| Compound | Functional | VBO (YF3 − Ca4P2O) [eV] | CBO (YF3 − Ca4P2O) [eV] |
|---|---|---|---|
| YF3(010) on a Ca4P2O(001) substrate | r2SCAN+rVV10 with HSE06 band edges | -6.50 | 1.78 |